Computed values

Task: estimate the r2SCAN meta-GGA result for Ca3Au4Al7 (space group C2/m).
Answer: permittivity at 633 nm (ε1) -11 and permittivity at 633 nm (ε2) 21

Q: What does r²SCAN+rVV10 give for orthorhombic RbGe2Cl5 (space group Cmcm)?
A: The nearest neighbours (Ge–Cl) is 2.39 Å and the nearest neighbours (Rb–Cl) is 3.29 Å.